First-principles data

compound & symmetry & system & theory & result \\
\hline
In2 N5 Sc2 Y1 & Imm2, no. 44 & +1.6% equibiaxial strain in (001), other strain components zero & HSE06 & calculated minimum direct energy gap 2.527 eV \\
phosphorus & Cmce, no. 64 & under an applied pressure of 2 GPa & PBE+D3(BJ) & lowest optical-branch frequency at the BZ center (negative for an imaginary mode) 63.45 1/cm \\
VNbCB & R3m & - & PBE & volume per atom 10.6 Å3/atom \\
Sc4GaAlAs6 & P3m1 & - & r²SCAN & volume per atom 26.5 Å3/atom \\
C3 Hf1 Si2 & Cmc2$_{1}$, no. 36 & - & PBEsol & E$_{f}$ -0.20 eV atom⁻¹ \\
Si4 V1 W1 & C2/m, no. 12 & - & PBE & distance from vanadium to the closest atom in its first coordination shell 2.571 Å; longest V bond length in the first coordination shell 2.619 Å \\
Al1 Si3 Ti4 & Pm, no. 6 & -2.4% (010) biaxial strain & PBE & DOS within ~0.2 eV of E$_{F}$ 0.527 states/eV per atom \\
tetragonal rutile stannic oxide & - & +2% [001] uniaxial strain & SevenNet-l3i5+D3(BJ) (machine-learned potential) & strain energy E$_{s}$ 4.050 meV/atom; uniaxial tensile stress (negative in compression) 5.198 GPa \\